First-principles data

tungsten monocarbide (WC) (space group P-6m2, #187), structure type WC, equal biaxial tensile strain parallel to (0001), stress-free along the normal; r²SCAN (remark: past the first instability in r2SCAN); distance between the W-C neighbours that the load stretches most (at 16% biaxial strain): 2.377 Å; distance between the W-C neighbours that the load stretches most (at 18% biaxial strain): 2.400 Å; distance between the W-C neighbours that the load stretches most (at 20% biaxial strain): 2.422 Å; distance between the W-C neighbours that the load stretches most (at 22% biaxial strain): 2.439 Å